tetragonal La₂ZrPd₉ [P4/mmm], neutral Pd vacancy defect (site 4 of 4), calculated in a cell of 24 atoms; DFT (r2SCAN); DOS within ~0.4 eV of E_F 0.215 states/eV per atom
monoclinic Ba₄PtPdBr₂ [P2/m], neutral Ba vacancy defect (next to 3 Br, 1 Pd and 2 Pt), 32 atoms per supercell, pure elements as reference; DFT-LDA (remark: doubtful: it includes the strain energy of another functional's geometry); E_f 3.09 eV
ZnGa2SSe3 [P1], neutral Se vacancy (site 2 of 3), 35-atom cell; r2SCAN+rVV10; calculated largest gap near E_F 2.037 eV; calculated E_LUMO − E_HOMO 2.037 eV
(11-20) hexagonal BaAuSn surface [P6₃/mmc], 9.4 Å slab; hybrid DFT (HSE06); WF 3.51 eV
Mg2Al2Se3Te2 [P-3m1], sheet, 1 layer; DFT-LDA; calculated E_g (direct) 2.276 eV
tetragonal LaYBi [I4/mmm]; hybrid DFT (HSE06) (remark: doubtful: it includes the strain energy of another functional's geometry); ΔH_f -0.81 eV atom⁻¹
TiMoN [I41md]; r2SCAN+rVV10 (remark: doubtful: it includes the strain energy of another functional's geometry); ΔH_f -0.97 eV atom⁻¹
monoclinic YSc₅InN₇ [Cm]; hybrid DFT (HSE06); calculated largest gap near E_F 1.585 eV; calculated E_LUMO − E_HOMO 1.585 eV
(10-10) trigonal Sc₂ZrN₃ surface [P-3m1], 8.3 Å slab; DFT (r2SCAN); WF 3.91 eV
(010) monoclinic Fe₂Zr₃Si₄ surface [C2/m], 7.8 Å slab; hybrid DFT (HSE06); calculated band-gap energy 0.00 eV
tetragonal Ba₂Y₂Bi₂S [I4/mmm]; r2SCAN+SOC; calculated band-gap energy 0.00 eV
anatase (TiO₂), (101) surface plane, 14.0 Å slab; hybrid DFT (HSE06); calculated band-gap energy 3.98 eV; vs measured: bulk TiO2 (anatase, I41/amd): band gap 3.28 eV (commercial powder, 9 m2/g)
BaCaIrGa [R3m]; DFT (PBEsol); bulk elastic modulus 26 GPa
orthorhombic TiWO₅ [Pmm2]; DFT (PBEsol); DOS within ~0.4 eV of E_F 0.119 states/eV per atom
tetragonal LaCoBN [P4/nmm], Al-for-B substitution, sublattice concentration 1/8; r2SCAN+SOC; DOS within ~0.4 eV of E_F 0.292 states/eV per atom
chalcopyrite ZnSnP₂, Co-for-Sn substitution, sublattice concentration 1/8; HSE12 (remark: doubtful); calculated largest gap near E_F 1.002 eV; vs measured: undoped ZnSnP2 (chalcopyrite, I-42d): band gap 1.66 eV (at Γ)
RhPtNiAl3 [P4mm], Cd substituting for Al (next to 6 Al, 4 Pt and 4 Rh), 1 in 12; r2SCAN+rVV10; DOS within ~0.4 eV of E_F 0.357 states/eV per atom
ScCuOS [P4/nmm], (100) surface, 14.4 Å film; DFT (PBEsol) (remark: doubtful: the cells may differ in a second way, such as a distortion that only some of them made, so their differences needn't come from the stated change); EA 2.69 eV
(010) monoclinic ordered In₀.₈Al₀.₂P₀.₄As₀.₆ surface [Cm], 8.4 Å slab; DFT (r2SCAN); E_surf 0.66 J m⁻²
tetragonal Ta₃WMn₂ [P4/mmm]; DFT (PBEsol); ΔH_f -0.17 eV atom⁻¹
(110) cubic Ti₃In surface [Fm-3m], 4.6 Å slab; DFT (PBEsol) (remark: doubtful: the cells may differ in a second way, such as a distortion that only some of them made, so their differences needn't come from the stated change); magnetic moment 0.00 Bohr magnetons per atom
CuAl₅, (110)-oriented film, approx. thickness: 9 Å, orientation: {111} (parent cubic basis), substitution: In for outermost Al; DFT (PBEsol); mean nearest-neighbour distance 2.742 Å; thickness excluding van der Waals radii 10.07 Å; d_NN between a substituted site and the rest of the film 2.763 Å
orthorhombic Ta₃WIr₄ [Pmmm], Cu-for-Ir substitution (next to 4 Ir and 8 Ta), sublattice concentration 1/16; DFT (PBEsol); DOS within ~0.4 eV of E_F 0.634 states/eV per atom
tetragonal La₂Ag₃GaAl₄ [P-4m2], Ge-for-Ga substitution, sublattice concentration 1/4; hybrid DFT (HSE06); DOS within ~0.4 eV of E_F 0.366 states/eV per atom
(100) tetragonal Nb₆VPt surface [I4/mmm], 4.6 Å slab; r2SCAN+SOC; WF 4.33 eV
tetragonal Hf₄NbC₅ [I4/m]; vdW-DF3-opt1; DOS within ~0.4 eV of E_F 0.218 states/eV per atom
(001) orthorhombic MgPd₂As surface [Pnma], 8.4 Å slab; DFT (PBEsol); WF 4.53 eV
(100) tetragonal CaNi₂Ga₂ surface [P4/nmm], 8.2 Å slab; hybrid DFT (HSE06); DOS within ~0.2 eV of E_F 0.433 states/eV per atom
rhombohedral MgGa₂HfO₆ [R3], neutral Cu interstitial defect, 40 atoms per supercell, pure elements as reference; hybrid DFT (HSE06) (remark: doubtful: it includes the strain energy of another functional's geometry); E_f 5.54 eV
AuCu [Pm-3m], (110) surface, 4.3 Å film; hybrid DFT (HSE06); calculated band-gap energy 0.00 eV
In2GaN3 [C2221], O substituting for N (next to 1 Ga and 3 In), 1 in 12; EV93; calculated E_LUMO − E_HOMO 0.000 eV
(10-10) hexagonal YbZnPb surface [P6₃mc], 4.1 Å slab; hybrid DFT (HSE06) (remark: doubtful: it includes the strain energy of another functional's geometry); E_surf 0.84 J m⁻²